Task: estimate the transition-state theory on RPBE//r²SCAN+rVV10 result for the ligand transfer F* + BCl3 → Cl* + BFCl2, which hands Cl to a top Al atom (originally bonded to 3 O and 3 F) on surface-fluorinated α-Al2O3(0001), 15.3 F nm⁻² (lateral cell area of 1.37 nm²) (remark: r2SCAN+rVV10 missed its lab check on barriers; a surface atom is also pulled from its site).
Answer: log10 of the rate of crossing the barrier in s⁻¹ (from the gas at 1 Torr, per free site, 150 °C) -33.6, log10 of the rate of crossing the barrier in s⁻¹ (from the gas at 1 Torr, per free site, 250 °C) -26.8 and log10 of the rate of crossing the barrier in s⁻¹ (from the gas at 1 Torr, per free site, 350 °C) -22.2

Q: What does RPBE//r²SCAN+rVV10 give for the etch step (*O)2SiF2 + COF2(g) → (*O)SiF3 + *OCOF (COF2 breaking the Si-O back bond; once the site has reacted with 1 HF) on hydroxylated α-cristobalite SiO2(101) (4.9 OH/nm², single silanols) (periodic slab with a lateral area of 1.63 nm²) (remark: r2SCAN+rVV10 missed its lab check on barriers)?
A: The activation barrier (from the adsorbed state) is 2.24 eV, the transition-state energy (relative to the separated reactants) is 2.24 eV and the reverse barrier is 1.69 eV.

Task: estimate the LAK + Landauer transport result for fcc Ir Σ5 (310)[001] symmetric tilt grain boundary with H segregant (interstitial solute, areal density 1.07 nm⁻²) (remark: the same calculation in r2SCAN missed its lab check on pure metals' clean boundaries; may not be converged).
Answer: specific resistance added to the clean boundary's 0.008 fΩ m², specific resistance 0.827 fΩ m², mean electron reflection probability 62.5 % and Landauer conductance per area 0.7551 ×10¹⁵ S/m²

Task: estimate the ωB97X-D3(BJ) result for gaseous PCl2⁺ (singlet, cation of: phosphorus dichloride).
Answer: zero-point energy 0.097 eV

Q: What does binary-encounter-Bethe (BEB) theory on Hartree-Fock orbitals with an ωB97M-V threshold give for gaseous TaCl3(OtBu) (name: (tert-butoxo)trichlorotantalum) (remark: not checked against measurements; Hartree-Fock's electronic state may differ from DFT's)?
A: The electron-impact ionization rate coefficient (Maxwellian electrons, kT = 2 eV) is 5.4e-16 m³/s, the electron-impact ionization rate coefficient (Maxwellian electrons, kT = 3 eV) is 4e-15 m³/s, the electron-impact ionization rate coefficient (Maxwellian electrons, kT = 5 eV) is 2.7e-14 m³/s and the electron-impact ionization rate coefficient (Maxwellian electrons, kT = 10 eV) is 1.5e-13 m³/s.

Q: What does transition-state theory on rev-vdW-DF2//r²SCAN+rVV10 (no better than guessing on published processes) give for the initial uptake of MoO2Cl2 after the inhibitor butylphosphonic acid (100 Pa; a layer with a one-molecule gap in each cell wherever it stays) on bare copper(111) versus amorphous HfO2, OH coverage 6.7 nm⁻² (p_precursor = 10 Pa) (remark: this method missed its lab check on sticking probabilities; first steps on ideal surfaces, not a film's selectivity; one patch of a glass that a learned potential made; the limits are for a further step that takes 1 s or no time; this approach missed its lab check on selectivity; uptake on Cu(111) is rough; uptake on HfO2 is rough)?
A: The lower limit of log10 of the uptake rate on Cu(111) over that on HfO2 (250 °C) is -11.0, the lower limit of log10 of the uptake rate on Cu(111) over that on HfO2 (400 °C) is -11.4, the lower limit of log10 of the uptake rate on Cu(111) over that on HfO2 (550 °C) is -7.5, the upper limit of log10 of the uptake rate on Cu(111) over that on HfO2 (250 °C) is -3.5, the upper limit of log10 of the uptake rate on Cu(111) over that on HfO2 (400 °C) is -2.6 and the upper limit of log10 of the uptake rate on Cu(111) over that on HfO2 (550 °C) is 4.4.

Q: What does r²SCAN+rVV10 give for O-site Bi in free-standing BiOCl single layer (remark: the same atoms are lower as another defect; such values missed their lab check)?
A: The transition level above valence band (+1/-1) is 1.97 eV, the transition level below conduction band (+1/-1) is 1.23 eV and the transition level relative to the vacuum level (+1/-1) is -5.74 eV.

Q: What does optB88-vdW//rev-vdW-DF2 give for C2 adsorbed on Si-terminated tetragonal WSi2(112) (remark: the same calculation in rev-vdW-DF2 missed its lab check)?
A: The formation energy (against CH4(g) and H2(g)) is 4.01 eV.

Q: What does PBE0-D3(BJ)/SMD//B3LYP-D4 with no outer waters give for the aqueous equilibrium [Ti(OH)4(H2O)2] + C4H6O5 ⇌ [Ti(C4H3O5)(OH)(H2O)2] + 3 H2O (ligand, in any protonation state: L-malate) (remark: not checked against measurements, and ωB97M-V/SMD's mean absolute error on binding constants is 8.1 log units)?
A: The log10 of the equilibrium constant at 25 °C is 11.8.

Q: What does ωB97X-D3(BJ) give for gaseous Ir(acac)(chd)⁻ (doublet, anion of: (acetylacetonato)(1,3-cyclohexadiene)iridium)?
A: The Ir-O distance (center to ligand) is 2.020 Å, the shortest Ir-C distance (center to ligand) is 2.057 Å, the longest Ir-C distance (center to ligand) is 2.096 Å, the O-Ir-O angle is 90 degrees and the O-Ir-chd angle is 135 degrees.

Q: What does r²SCAN give for a free-standing (100) slab, 1.07 nm thick, of cubic Cu (Fm-3m) (6 ML thick)?
A: The relaxed interlayer spacing (layers 1 and 2 from the top) is 1.742 Å, the relaxed interlayer spacing (layers 2 and 3 from the top) is 1.808 Å and the relaxed interlayer spacing (layers 3 and 4 from the top) is 1.806 Å.

Task: estimate the r²SCAN result for an O atom (bonded to 1 In and 3 Zn; 2.93 Å from the defect) at an O vacancy (charge +2; the missing O was bonded to 1 In and 3 Zn; nearest metals In at 2.3 Å, Zn at 2.4 Å, Zn at 2.5 Å, Zn at 2.7 Å and Zn at 3.3 Å) in a-InZnO (In:Zn = 1:2) (remark: not checked against measurements; a learned potential made the glass; without the cell's charged background, about 0.2 eV higher per unit of positive charge; with the core hole its sign may differ).
Answer: initial-state O 1s binding-energy shift (relative to its element's mean in the defect-free film) 0.52 eV and initial-state O 1s binding-energy shift (relative to the same atom without the defect) 0.16 eV

Task: estimate the PBEsol result for Ti replacing Ni at the (101) twin boundary in NiSi with the MnP structure (1 solute atom per 1.01 nm²) (remark: not checked against measurements; the solute relaxes over 1 Å off that site).
Answer: segregation energy from a substitutional site in bulk NiSi (negative if bound) (most stable site) -1.26 eV

Task: estimate the r²SCAN result for an O atom (bonded to 3 In and 1 Zn; 3.24 Å from the defect) at interstitial H (charge -1; as a hydroxyl; nearest metals In at 2.5 Å, In at 2.6 Å, In at 2.6 Å, In at 2.7 Å and Zn at 3.4 Å) in In-Ga-Zn oxide (amorphous, 5:1:3 metal atomic ratio) (remark: such values missed their lab check; a learned potential made the glass; it may ionize in a larger cell; metals trap two of the electrons, and in HSE06 such forms are almost never as stable as charge +1; includes a lasting rearrangement of the glass).
Answer: quadrupole coupling C_Q of ¹⁷O -2.46 MHz and field-gradient asymmetry η 0.33

Q: What does HSE06 on r²SCAN+rVV10 geometries give for wurtzite AlN doped with 33.3% Sc on the cation sites (Al32Sc16N48 SQS (one configuration), (0001) film strained biaxially by -1%, homogeneous +P to -P or reverse switching through the layered hexagonal structure) (remark: not checked against measurements)?
A: The switching barrier is 296.8 meV per formula unit.

Task: estimate the PBEsol result for Ag-vacancy-assisted migration of Ag-site Co in Ag (path: the lowest for long-range travel).
Answer: migration barrier 0.91 eV